Simulation summary

| Compound | Space group | System | Functional | Remark | Result |
|---|---|---|---|---|---|
| Sr3LaFe4O12 | Im-3m | neutral O vacancy, 40-atom cell | DFT (r2SCAN) | - | average outward displacement of the defect's nearest neighbors 0.048 Å; largest host-atom relaxation distance 0.269 Å |
| Nb₅Ta₂(0001) surface | R3̄m | 19.9 Å film | DFT (LDA) | doubtful: it includes the strain energy of another functional's geometry | E_surf 2.9 J m-2 |
| elpasolite ErF₆NaRb₂ | - | - | PBEsol+SOC | doubtful | largest on-site spin moment 2.783 μB; largest magnitude of the atomic orbital moment μL 4.435 μB |
| BiIn₂O₈Ru | Cmmm | neutral O monovacancy (next to 1 Bi, 1 In and 1 Ru), 24-atom cell, from the pure elements | MACE-MPA-0 (machine-learned potential) | - | energy of formation 1.8 eV |
| Ag3NO3Se | R3c | Mn substituting for Ag, 1 in 12 | hybrid DFT (HSE06) | doubtful: the moment doesn't fit the electron count, so bands are partly filled on this k-mesh | computed width of the largest electronic gap close to EF 1.457 eV; computed HOMO-LUMO gap 0.000 eV; net spin magnetisation per cell 4.75 μB; largest on-site spin moment 4.293 μB |
| InNb₄Se₄Te₄ | F4̄3m | - | DFT (r2SCAN) | - | cell volume per atom 27 Å³ per atom |
| B₂PV₅ | I4/mcm | neutral P-on-vanadium antisite defect (14-fold site), 32-atom cell | DFT (r2SCAN) | - | average outward displacement of the defect's nearest neighbors 0.003 Å; largest host-atom relaxation distance 0.146 Å |
| Ca₃GeN | Pm3̄m | neutral Ge-on-N antisite defect, 35-atom cell | vdW-DF3-opt2 | - | DOS within ~0.4 eV of EF 0.643 states/eV per atom |
| As₅Ga₅InP | Pm | Al substitutional on Ga (site 4 of 5), 1 in 10 | PET-OMat-S+D3(BJ) (machine-learned potential) | - | ΔE_sub -0.2 eV |
| CaCu₄Mg₂ | - | thin (100)-oriented layer, about 8 Å thick (on the ordered crystal's own axes) | DFT (PBEsol) | doubtful | DOS within ~0.2 eV of EF 0.353 states/eV per atom |
| WMo2S4Te2 | Cm | sheet, 1 layer | rVV10 | doubtful | hole conductivity effective mass (directional harmonic mean) 0.726 m0 |
| BaGePt | P2₁3 | - | WC | - | DOS within ~0.4 eV of EF 0.300 states/eV per atom |
| Ge₆MgRh₄(001) surface | I4̄2m | 4.5 Å film | rev-vdW-DF2 | doubtful: it includes the strain energy of another functional's geometry | E_surf 1.4 J m-2 |
| Au₂Se₄SiSr | I222 | - | WC | - | hole conductivity effective mass (directional harmonic mean) 0.514 m0 |
| Al₄Ca₂CuPd | Amm2 | neutral Al monovacancy (12-fold site), 32-atom cell | DFT (r2SCAN) | - | DOS within ~0.4 eV of EF 0.409 states/eV per atom |
| Sc5CoAg4 | P4/mmm | (101) surface, 9.6 Å film | DFT (PBEsol) | - | magnetic moment per atom 0.0 μ_B/atom |